First-principles data

crystal & symmetry & case & functional & remark & result \\
\hline
Al₆Re & Cmcm & 0.2 at.% excess Al & r2SCAN + transition-state theory with r2SCAN vibrations & this method missed its lab check on diffusion in compounds; a lower path may exist; may not be converged with the cell's size & local Arrhenius slope at 300 °C, as an activation energy, of the net-transport (not tracer) diffusivity of Re in the a direction 4.24 eV; log10 D_Re (cm²/s) at 100 °C, ∥ a, net transport, not tracer -59.5; log10 D_Re (cm²/s) at 300 °C, ∥ a, net transport, not tracer -39.5; log10 D_Re (cm²/s) at 400 °C, ∥ a, net transport, not tracer -34.0; pre-exponential factor of the net-transport (not tracer) diffusion coefficient of Re along a 0.006 cm²/s; ΔV* for Re diffusion ∥ a (net transport, not tracer) 0.46 atomic volumes \\
vapor-phase ligand metathesis of SiCl(CH₃)₃ with GeH₄ giving SiHCl(CH₃)₂ and GeH₃CH₃ & - & - & PBE0-D3(BJ)//ωB97X-D3(BJ) & not checked against measurements & enthalpy of reaction at 298 K 25.2 kJ/mol \\
Na at the coincidence interface of Cu(111) with β-Si3N4(0001) & - & one solute atom per 0.50 nm², matched at 9:1 surface cells, rotated by 0°, Si3N4 strained by -0.3% and -0.3% & RPBE & not checked against measurements; an idealized interface, with no sites tried inside the Si3N4 & solute segregation energy to the lowest-energy site from a substitutional site in bulk Cu (negative if bound) -1.35 eV \\
decomposition of surface-bound cyclopentadienyl into an adsorbed CCHCHCHCH ring and one hydrogen adatom on the aluminum-terminated (10-11) face of Ni₂Al₃ & - & - & r2SCAN+rVV10//rev-vdW-DF2 & not checked against measurements & reaction energy at infinite separation of the adsorbed species 0.00 eV \\
Mg/Nb co-substituted Pca2₁ HfO₂ (Mg on 6.25% of cation sites, Nb on 12.5% of cation sites) & - & stress-free, one quasi-random Hf26Nb4Mg2O64 cell, lowest unconstrained path found for polarization reversal in 32 formula units & PBEsol & not checked against measurements & ferroelectric switching energy barrier 53.3 meV per formula unit \\
HfSiO₄ & I4₁/amd & defect pair of B incorporated on the Si sublattice and N incorporated on the O sublattice, in its lowest form at each charge & HSE06 & the supercell may bias an open shell's anisotropy; not checked against measurements & lowest of the three principal elastic dipole components, charge -1, Fermi level pinned to the VBM (positive = lattice dilation) -9.3 eV; middle principal elastic dipole moment at charge -1, Fermi level at VBM (sign convention: positive expands the crystal) -7.1 eV; largest principal value of the elastic dipole tensor in charge state -1 with the Fermi level at the VBM (positive for lattice expansion) -2.6 eV \\
interstitial N₂ in amorphous In-Ga-O (In:Ga = 1:1) & - & mean over sites beside voids & HSE06 (relaxed in HSE06) & a learned potential made the glass; not checked against measurements; a lower hop is often missed; one hop doesn't show how mobile it is & lowest E_m (single N₂ hop, q = 0) 2.07 eV \\
α-cristobalite SiO2(101) with 4.9 single silanols per nm² & - & reaction O-Ti(C5H5)(NMe2)2* + O3 → O-Ti(NMe2)2(C5H5O3)* (oxidant's insertion; following O-H* + TiCp(NMe2)3 → O-Ti(C5H5)(NMe2)2* + HNMe2; the grafted Ti is bonded to one O of the surface), 1.63 nm² cell & r2SCAN+rVV10 & not checked against measurements; an electron probably moves on adsorption; the surface has already gained unpaired spins & E_ads of the unreacted molecule (negative = bound) -1.13 eV \\
Co atom inserted into amorphous WO₃ & - & charge +2, Fermi level at mid-gap, mean over cells' lowest sites & HSE06 on r2SCAN geometries & not checked against measurements; a learned potential made the glass; the glass settled further in some cells & solution energy relative to a free Co atom -7.65 eV \\
amorphous In-Zn oxide (In:Zn = 1:1) & - & O atom (bonded to 2 In and 2 Zn at 1.97 to 2.24 Å), defect-free, quenched sample 7 & r2SCAN & such values missed their lab check; a learned potential made the glass & ¹⁷O quadrupole coupling C_Q (eQV_zz/h) -2.13 MHz; EFG asymmetry parameter η 0.70 \\
amorphous In-Ga-Zn-O (In:Ga:Zn = 2:3:1) & - & O atom (bonded to 2 Ga and 1 Zn at 1.83 to 1.94 Å), defect-free, quenched sample 6 & r2SCAN & such values missed their lab check; a learned potential made the glass & ¹⁷O quadrupole coupling C_Q (eQV_zz/h) 5.46 MHz; EFG asymmetry parameter η 0.74 \\
Co & P6₃/mmc & in tension along [10-10], other stresses relaxed & r2SCAN & past the first instability in PBEsol & Cauchy stress at 27.5% tensile strain 22.5 GPa \\
the reaction Rh(MeCp)(chd)(g) + 3/2 O3(g) → Rh(s) + cyclo[C(CH2)CHCHCHCH](g) + C6H6(g) + 3/2 O2(g) + 3/2 H2O(g) & - & chd: 1,3-cyclohexadiene & r2SCAN+rVV10//rev-vdW-DF2 & this method missed its lab check, putting depositions too far uphill & electronic energy change of the reaction, ΔE -5.01 eV; Gibbs free energy change at 200 °C for gaseous reactants and products each at 1 bar -6.94 eV; Gibbs free energy change at 300 °C for gaseous reactants and products each at 1 bar -7.32 eV; Gibbs free energy change at 400 °C for gaseous reactants and products each at 1 bar -7.70 eV \\
amorphous Ga-Zn-O with Ga:Zn = 5:1 & - & O atom (of a hydroxyl; neighbours Ga at 1.95 Å (which has 4 O), Ga at 1.99 Å (5 O); H at 0.977 Å; 0.98 Å from the defect) at interstitial H (charge +1; as a hydroxyl; nearest metals Ga at 2.5 Å, Ga at 2.5 Å, Zn at 2.6 Å, Zn at 2.9 Å and Ga at 3.1 Å), 1 eV broadening, energy scale calibrated to ZnO's measured peak & LAK with a full core hole on r2SCAN geometries & not checked against measurements; a learned potential made the glass & σ_peak (O K-edge absorption, 1st of 2 peaks) 1.34 Mb; O K-edge absorption cross section at the 2nd of 2 peaks 1.09 Mb \\
TiAlN₂ & I4₁/amd & Sᵢ migration, at rest S takes a site of N and pushes that atom out, in the slowest direction, along [001] & RPBE + harmonic transition-state theory on rescaled r2SCAN geometries and vibrations & not checked against measurements; the small cell strains the interstitial, raising its energy; the small cell strains the saddle, raising its energy; one saddle of the network is mostly a move of host atoms, with an assumed prefactor; a lower path may have been missed; most of the impurity would be trapped at vacancies, so a measured diffusivity would be lower & log10 diffusivity (m²/s, T = 100 °C) -52.6; log10 diffusivity (m²/s, T = 400 °C) -32.0; log10 diffusivity (m²/s, T = 800 °C) -22.5; diffusion E_a (local Arrhenius slope, 400 °C) 3.41 eV; log₁₀ of the diffusivity prefactor in m²/s at 400 °C -6.4 \\
ferroelectric orthorhombic (Pca2_1) Hf₀.₅Zr₀.₅O₂(111) sandwiched between short-circuited Ir(111) electrodes & - & 6 cation planes thick, ordered alloy, fcc Ir strained to fit the film, abrupt single-domain model, polarization counted from cubic fluorite, with 1/2 O removed for each outermost cation at its top interface, polarized away from the top interface & PBEsol on r2SCAN+rVV10 geometries & not checked against measurements & change in electron barrier height at the top interface relative to the stoichiometric interface -0.14 eV \\